DFT results

r2SCAN gives a Ge<sub>3</sub>Ni<sub>2</sub>Sc(101) slab (I4/mmm) (7.7 Å film) a workfunction of 4.7 eV.
r²SCAN+SOC gives an AgAuPtZn(110) slab (P4mm) (8.1 Å film) a workfunction of 4.7 eV.
LDA predicts that a thin film exposing the (001) face of CuSn<sub>2</sub> (about 12 Å thick, with In for the outermost Sn) has a workfunction of 4.3 eV.
MS-B86bl gives the (0001) surface of Sc4Pd2Al (R-3m) (7.3 Å film) a workfunction of 2.6 eV.
PBEsol gives a thin film exposing the (100) face of MoNb<sub>2</sub>TaW<sub>2</sub> (about 10 Å thick (on the ordered crystal's own axes), with Co for the outermost Mo) a workfunction of 3.9 eV.
mTASK gives a BaInSr(110) slab (F-43m) (11.5 Å film) (remark: doubtful: the run may have ended in a false, metastable or unconverged electronic or spin state) a workfunction of 2.1 eV.
optB88-vdW gives an AgAu<sub>3</sub>Sn(010) slab (C2/c) (14.8 Å film) a workfunction of 4.8 eV.
PBEsol gives a TaTi<sub>2</sub>(10-11) slab (P6/mmm) (4.5 Å film) (remark: doubtful: a label or description may not fit the structure that was computed) a workfunction of 4.4 eV.
HSE06 gives an IrRu(11-20) slab (P-6m2) (4.1 Å film) a workfunction of 4.6 eV.
LDA gives a BCaRu(101) slab (P4/nmm) (10.6 Å film) a workfunction of 3.6 eV.
r2SCAN gives a NiPdSn(100) slab (P2<sub>1</sub>/m) (7.7 Å film) a workfunction of 4.5 eV.
vdW-DF3-opt2 predicts that a neutral selenium-on-tin antisite in a sheet of Se<sub>6</sub>Sn<sub>2</sub>Ta (27-atom cell) has a workfunction of 5.4 eV.